{"formula": "Fe6Ga", "sg": "R-3m, No. 166", "case": "(10-14) surface plane", "xc": "r2SCAN meta-GGA", "E_surf [J/m²]": 2.32}